Simulation summary

IrRh2Al3 (space group Cmmm) | PW91 (remark: doubtful: it includes the strain energy of another functional's geometry) | formation energy -1.0 eV per atom
Cd3S2Se (space group P3m1), -1% uniaxial strain along [0001] | HSE06@PBE | calculated smallest direct gap 1.507 eV